Calculations on neutral antisite ruthenium on the indium sublattice in Ru<sub>2</sub>InSn in P4/mmm, No. 123 (32-atom cell) with r2SCAN yield a N(E) within ~0.4 eV of E<sub>F</sub> of 0.565 states/eV per atom.
Calculations on a neutral vacancy on the strontium sublattice (18-fold site) in SrPt<sub>5</sub>Sb in P-1, No. 2 (42-atom cell) with HISS yield a N(E) within ~0.4 eV of E<sub>F</sub> of 0.430 states/eV per atom.
Calculations on a neutral Ru vacancy (site 3 of 4) in Ta2WRu9 in P4/mmm (48-atom cell) with PBEsol yield a N(E) within ~0.4 eV of E<sub>F</sub> of 1.039 states/eV per atom.
Calculations on a neutral vacancy on the gallium sublattice in Ca<sub>2</sub>Cu<sub>3</sub>Ga in P6<sub>3</sub>/mmc, No. 194 (36-atom cell) with HSE06 yield a N(E) within ~0.4 eV of E<sub>F</sub> of 0.369 states/eV per atom.
Calculations on hafnium replacing titanium in Ti<sub>2</sub>IrRhNi<sub>2</sub>Al<sub>2</sub> in P-4m2, No. 115 (1 in 8) with r2SCAN+SOC yield a N(E) within ~0.4 eV of E<sub>F</sub> of 0.729 states/eV per atom.
Calculations on neutral antisite lithium on the rhodium sublattice in Heusler LiRhGa<sub>2</sub> (64-atom cell) with HSE06 yield a N(E) within ~0.4 eV of E<sub>F</sub> of 0.271 states/eV per atom.
Calculations on HfNb<sub>2</sub>TiO<sub>8</sub> in Cmm2, No. 35 with r2SCAN yield a N(E) within ~0.4 eV of E<sub>F</sub> of 0.350 states/eV per atom, a DOS spin polarization near E<sub>F</sub> of 79.03 % and a maximum local spin moment of 0.653 Bohr magnetons.
With HISS, we obtain for silver replacing palladium (next to 7 In, 6 Pd and 1 Zn) in Pd<sub>6</sub>ZnIn<sub>5</sub> in C2/m, No. 12 (1 in 12) a N(E) within ~0.4 eV of E<sub>F</sub> of 0.237 states/eV per atom.
Calculations on a neutral vacancy on the nitrogen sublattice (site 5 of 8) in Ti<sub>3</sub>Mo<sub>4</sub>RuN<sub>8</sub> in Cm, No. 8 (32-atom cell) with HSE06 yield a N(E) within ~0.4 eV of E<sub>F</sub> of 0.292 states/eV per atom.
Calculations on PuNi<sub>3</sub> in R-3m, No. 166 with PBEsol yield a N(E) within ~0.4 eV of E<sub>F</sub> of 2.133 states/eV per atom, a DOS spin polarization near E<sub>F</sub> of 70.64 % and a maximum local spin moment of 4.519 Bohr magnetons.
With optB88-vdW, we obtain for Sr<sub>3</sub>YPd<sub>4</sub> in Cm, No. 8 a N(E) within ~0.4 eV of E<sub>F</sub> of 0.409 states/eV per atom.
Calculations on cobalt replacing nickel in LaZr<sub>2</sub>NiN<sub>4</sub> in Cmcm, No. 63 (1 in 4) with PBEsol yield a N(E) within ~0.4 eV of E<sub>F</sub> of 0.382 states/eV per atom, a DOS spin polarization near E<sub>F</sub> of -2.59 %, a net spin magnetization integrated over the cell of 1.175 Bohr magnetons and a maximum local spin moment of 0.938 Bohr magnetons.
With PBEsol, we obtain for a neutral vacancy on the barium sublattice (next to 4 Ba and 4 Ca) in Ba<sub>9</sub>SrCa<sub>2</sub> in P4/mmm, No. 123 (24-atom cell) a N(E) within ~0.4 eV of E<sub>F</sub> of 1.500 states/eV per atom.
With PBEsol, we obtain for Sn substituting for Sb in La5Ni2Sb in Fmmm (1 in 4) a N(E) within ~0.4 eV of E<sub>F</sub> of 1.260 states/eV per atom.
With HSE06, we obtain for neutral antisite hafnium on the palladium sublattice (site 3 of 4) in LaHf<sub>2</sub>Pd<sub>9</sub> in P4/mmm, No. 123 (24-atom cell) a N(E) within ~0.4 eV of E<sub>F</sub> of 0.344 states/eV per atom.
Calculations on a neutral vacancy on the nickel sublattice in Y<sub>2</sub>PtNiC in P4/mmm, No. 123 (30-atom cell) with r2SCAN yield a N(E) within ~0.4 eV of E<sub>F</sub> of 0.508 states/eV per atom.
Calculations on carbon replacing arsenic (site 7 of 8) in InAl<sub>3</sub>B<sub>4</sub>As<sub>8</sub> in Cm, No. 8 (1 in 24) with r2SCAN+SOC yield a N(E) within ~0.4 eV of E<sub>F</sub> of 0.084 states/eV per atom.
Calculations on platinum replacing nickel (site 3 of 3) in Fe<sub>4</sub>RhNi<sub>3</sub> in Pmma, No. 51 (1 in 12) with PBEsol yield a N(E) within ~0.4 eV of E<sub>F</sub> of 1.133 states/eV per atom, a DOS spin polarization near E<sub>F</sub> of -10.59 %, a net spin magnetization integrated over the cell of 50.45 Bohr magnetons and a maximum local spin moment of 2.677 Bohr magnetons.
With PBEsol, we obtain for In<sub>5</sub>NAs<sub>3</sub>Sb in R3m, No. 160 a N(E) within ~0.4 eV of E<sub>F</sub> of 0.106 states/eV per atom.
With r2SCAN, we obtain for titanium replacing ruthenium in orthorhombic ruthenium diboride (1 in 8) a N(E) within ~0.4 eV of E<sub>F</sub> of 0.225 states/eV per atom.
With LDA, we obtain for neutral antisite tellurium on the tin sublattice in SnGeTe<sub>3</sub> in P-31m, No. 162 (30-atom cell) a N(E) within ~0.4 eV of E<sub>F</sub> of 0.314 states/eV per atom.
Calculations on neutral antisite selenium on the tellurium sublattice (site 2 of 3) in Ta<sub>2</sub>Pt<sub>2</sub>Se<sub>5</sub>Te<sub>3</sub> in P3m1, No. 156 (36-atom cell) with rVV10 yield a N(E) within ~0.4 eV of E<sub>F</sub> of 0.466 states/eV per atom.
With PBEsol, we obtain for a neutral vacancy on the strontium sublattice in SrCoSi in P4/nmm, No. 129 (24-atom cell) a N(E) within ~0.4 eV of E<sub>F</sub> of 0.642 states/eV per atom.
Calculations on a neutral vacancy on the zinc sublattice in YRh<sub>2</sub>Zn<sub>3</sub> in P6/mmm, No. 191 (36-atom cell) with r2SCAN yield a N(E) within ~0.4 eV of E<sub>F</sub> of 0.607 states/eV per atom.